Crystal; Case; Theory; Remark; Calculated pre-reaction bandgap of the thin slab with surface states [eV]; Slab HOMO energy vs. vacuum before the reaction step [eV]; Vacuum-referenced lowest unoccupied eigenvalue of the slab prior to the step [eV]; Calculated thin-slab band gap including surface states at the transition state [eV]; Calculated electronic band gap of the product-adsorbed thin slab, with surface states included [eV]
a-SiO₂ (4.1 OH/nm²); "etch step (*O)2SiF2 + MeOH(g) → (*O)SiF2(OCH3) + *OH (MeOH breaking the Si-O back bond; once the site has reacted with 1 HF), at the Si atom initially bonded to two F (1.57, 1.58 Å) and two O (1.59, 1.61 Å), 1.61 Å bond cleaved, 1.45 nm² surface cell"; HSE06-D3(BJ)//r2SCAN+rVV10; "one patch of a glass that a learned potential made; one site of one small amorphous model; the surface is metastable, as it has a lower form"; 7.41; -8.98; -1.57; 7.40; 7.45